HSE06+D3 run on ZrTiSnSe6 (P3m1), +0.5% uniaxial strain along [0001] finished: calculated band gap = 0.71 eV
revPBE0+SOC run on NbTaLi2O6 (Amm2), +0.5% biaxial strain parallel to (001) finished: calculated band gap = 5.87 eV